First-principles data

Co2NiSi6 (I4/mmm), +0.8% biaxial strain in the (110) plane by GGA-PBE => unit-cell parameter a 3.805 angstrom, unit-cell edge length c 16.28 angstrom, theoretical density 4.862 g/cm^3, average nearest-neighbour interatomic distance 2.323 angstrom, shortest Co–X distance (X in the first shell) 2.311 angstrom, maximum distance from Co to its first-shell neighbors 2.344 angstrom